The (231) surface plane of tetragonal Cr₅Al₈ (space group I4/m) (slab: large) was studied in r2SCAN, where its r²SCAN adsorption energy of F equals -1.40 eV.
orthorhombic Cs₂AgNbTe₄ (space group Fddd) was studied in r²SCAN+rVV10, where its cell volume per atom equals 40.3 Å³/atom.
Within r2SCAN, the (011) surface of Cu14Hg3Si7Se24 (space group P1) (remark: perhaps lowered by a distortion) is found to have a surface energy per unit area of 0.30 J/m^2.
Within r²SCAN+U+rVV10, triclinic TlFe(CO₃)(SeO₃) (space group P1) is found to have a maximum on-site magnetic moment of 4.01 μB, a saturation magnetic polarisation Js of 0.00 T and an energy of the lowest non-ferromagnetic order relative to the ferromagnetic state of -15 meV per magnetic atom.
Within r2SCAN, tetragonal KBaZrTaO₆ (space group P4/nmm) is found to have a calculated Eg of 3.24 eV.
Within HSE06, tetragonal Mg₃Hg₂Be₅F₂₀ (space group I4₁/a) is found to have a calculated Eg of 5.98 eV.
orthorhombic silicon carbide (SiC) (space group Pbam) was studied in r2SCAN, where its mass per unit volume equals 3.20 g/cm^3, its decomposition energy ΔEd (compound minus competing phases) equals 32 meV atom⁻¹ and its cohesive energy equals 6.40 eV/atom. In the lab, SiC (phase not stated) shows a density of 3160 kg/m³ (293 K, high purity). In the lab, SiC (β (cubic), F-43m) shows a cohesive energy of 6.34 eV per atom.
Within r²SCAN+D4, tetragonal Bi₂OS₂ (space group P4/nmm) is found to have a G of 29 GPa and an E-modulus of 76 GPa.